First-principles data

Formula  Space group  System  Functional  Remark  Electron effective mass [electron masses]
monoclinic Hf1 N8 Si5  Pm, No. 6  -  GGA-PBE  -  0.91
HfSiO4  Cmmm  at 6 GPa  r²SCAN  -  0.58
tetragonal B1 O4 Sb1  I4_1/amd, No. 141  -  GGA-PBEsol  -  0.27
BaMgF2Cl2  Cm  -  RPBE  -  0.47
rhombohedral ordered Mg0.5Cd0.5SnO3  R3, No. 146  -  rSCAN  -  0.25
trigonal Ag1 Cl2 K1  P-3m1, No. 164  -  LDA  -  0.35
rhombohedral N2 Si1 Zn1  R3m, No. 160  -  revPBE  -  0.23
RbLi3O2  P-3m1  -  PBE+D3  -  0.52
Mg5STe4  R3m  -  LDA  -  0.21
trigonal Pb1 S4 Sn1  P3m1, No. 156  -  PBE+D3(BJ)  -  0.34
Mg4S3Te  P3m1  -  GGA-PBEsol  -  0.24
trigonal Se  -  (0001) in-plane biaxial strain of +2.4%, no out-of-plane cell relaxation  r2SCAN+D3(BJ)  -  0.24
AsSbSTe2  -  sheet, +3% biaxial strain in its plane  GGA-PBEsol  -  0.08
monoclinic Ag1 Br4 Sc1  P2/m, No. 10  uniaxial strain ε = -2.4% along [001]  vdW-DF-C09  doubtful  1.43
rhombohedral Ga3 O6 Sc1  R3, No. 146  -  r²SCAN  -  0.34
tetragonal La1 O6 Sc2 Y1  P4/mmm, No. 123  -  r²SCAN  -  0.63